Q: What does r2SCAN meta-GGA give for C₄MoTaTi₂ (space group No. 10)?
A: The DOS near EF (about ±0.2 eV) is 0.351 states/eV per atom.

Q: What does r2SCAN+SOC give for AgLaSi (space group No. 109) (keeping the LaZnSi lattice)?
A: The DOS near EF (about ±0.2 eV) is 0.652 states/eV per atom.